Simulation summary

At the r2SCAN+rVV10 level, HoDyTl2Se4 in P2/m, No. 10 (remark: 4f levels left out) shows an energy above hull of 0.0 meV/atom, a density of 7.73 g/cm³ and a formation energy with spin-orbit coupling of -1.572 eV/atom.